Simulation summary

compound; case; method; remark; result
Ge(111):H with one H on every top-layer Ge atom, after uptake of 1.6 HF per nm²; 1.25 nm² supercell; r²SCAN+rVV10; a rebuilt layer, which a real surface needn't reach; "⟨q_Bader⟩, added H, CN_F = 1 0.74 e; average H–F distance for added H with 1 bonded F neighbours 0.947 angstrom"
GaN(10-10), with one OH on each top Ga and one H on each top N, after adsorbing 4.1 HF per nm²; 0.99 nm² cell; r²SCAN+rVV10; a rebuilt layer, which a real surface needn't reach; "⟨q_Bader⟩, added H, CN_N = 1 0.41 e; average H–N distance for added H with 1 bonded N neighbours 1.016 angstrom"
H/β-Si3N4(0001) (reconstructed, no other adsorbates, H coverage 18.7 nm⁻²); 1.50 nm² supercell; r²SCAN+rVV10; a rebuilt layer, which a real surface needn't reach; "⟨q_Bader⟩, added H, CN_Si = 1 -0.72 e; average H–Si distance for added H with 1 bonded Si neighbours 1.484 angstrom"
initially bare rutile SnO2(110), after replacing 7.0 O per nm² by 2 Br each; 1.29 nm² cell; r²SCAN+rVV10; "a rebuilt layer, which a real surface needn't reach; sensitive to the slab's thickness"; "⟨q_Bader⟩, added Br, CN_Sn = 1 -0.45 e; average Br–Sn distance for added Br with 1 bonded Sn neighbours 2.461 angstrom"
initially bare Cu2O(111), after adsorbing 0.8 HCl per nm²; 1.24 nm² cell; r²SCAN+rVV10; "a rebuilt layer, which a real surface needn't reach; its electronic state is in doubt"; "⟨q_Bader⟩, added H, CN_O = 1 0.58 e; average H–O distance for added H with 1 bonded O neighbours 0.965 angstrom"
Cl/Rh(100) with 13.9 Cl atoms nm⁻² adsorbed on the originally clean surface; 1.15 nm² supercell; r²SCAN+rVV10; "a rebuilt layer, which a real surface needn't reach; its electronic state is in doubt; r2SCAN+rVV10's magnetism here may be an artefact"; "⟨q_Bader⟩, added Cl, CN_Rh = 2 -0.35 e; average Cl–Rh distance for added Cl with 2 bonded Rh neighbours 2.360 angstrom"
F/Nb(110) with 26.1 F atoms nm⁻² adsorbed on the originally clean surface; 0.92 nm² supercell; r²SCAN+rVV10; a rebuilt layer, which a real surface needn't reach; "⟨q_Bader⟩, added F, CN_Nb = 3 -0.74 e; average F–Nb distance for added F with 3 bonded Nb neighbours 2.192 angstrom"
clean (110) surface of rutile-phase GeO2 following HBr adsorption to a coverage of 3.7 molecules/nm²; 1.07 nm² supercell; r²SCAN+rVV10; sensitive to the slab's thickness; "⟨q_Bader⟩, added Br, CN_Ge = 1 -0.50 e; average Br–Ge distance for added Br with 1 bonded Ge neighbours 2.435 angstrom"
α-Al2O3(1-102) following HF adsorption on the bare surface to θ = 6.6 nm⁻²; 1.22 nm² supercell; r²SCAN+rVV10; -; "⟨q_Bader⟩, added F, CN_Al = 1 -0.87 e; average F–Al distance for added F with 1 bonded Al neighbours 1.693 angstrom"
bare GaAs(110) following fluorine adsorption, 3.0 × 10¹⁴ cm⁻² F added; 1.35 nm² supercell; r²SCAN+rVV10; a rebuilt layer, which a real surface needn't reach; "⟨q_Bader⟩, added F, CN_Ga = 1 -0.73 e; average F–Ga distance for added F with 1 bonded Ga neighbours 1.754 angstrom"
initially bare CoSi2(111), ending in a Si-Co-Si trilayer, after adsorbing 3.6 Br per nm²; 1.10 nm² cell; r²SCAN+rVV10; -; "mean Bader atomic charge of added Br coordinated to 1 Co and 1 Si -0.54 e; mean Br–Co interatomic distance for added Br bonded to 1 Co and 1 Si 2.532 angstrom; avg. Br–Si bond length, added Br coordinated by 1 Co and 1 Si atoms 2.353 angstrom"
initially bare ZrN(100), after replacing 4.8 N per nm² by 3 Cl each; 0.84 nm² cell; r²SCAN+rVV10; a rebuilt layer, which a real surface needn't reach; "⟨q_Bader⟩, added Cl, CN_Zr = 2 -0.66 e; average Cl–Zr distance for added Cl with 2 bonded Zr neighbours 2.536 angstrom"
initially clean monoclinic WO3(001) with 3.7 HF per nm² adsorbed; 1.08 nm² supercell; r²SCAN+rVV10; -; "⟨q_Bader⟩, added H, CN_O = 1 0.64 e; average H–O distance for added H with 1 bonded O neighbours 0.975 angstrom"
surface obtained by adsorbing 1.6 HCl per nm² on the bare (001) face of anatase TiO2; 1.28 nm² supercell; r²SCAN+rVV10; "a rebuilt layer, which a real surface needn't reach; the starting surface has a lower form"; "⟨q_Bader⟩, added Cl, CN_Ti = 1 -0.60 e; average Cl–Ti distance for added Cl with 1 bonded Ti neighbours 2.279 angstrom"
α-quartz SiO2(10-10) with 7.6 vicinal silanols per nm², after adsorbing 6.1 HCl per nm²; 1.31 nm² supercell; r²SCAN+rVV10; -; "⟨q_Bader⟩, added H, CN_Cl = 1 0.38 e; average H–Cl distance for added H with 1 bonded Cl neighbours 1.319 angstrom"
initially bare tetragonal SrTiO3(001), TiO2-ended, after adsorbing 5.0 HBr per nm²; 1.21 nm² cell; r²SCAN+rVV10; a rebuilt layer, which a real surface needn't reach; "⟨q_Bader⟩, added H, CN_O = 1 0.61 e; average H–O distance for added H with 1 bonded O neighbours 0.979 angstrom"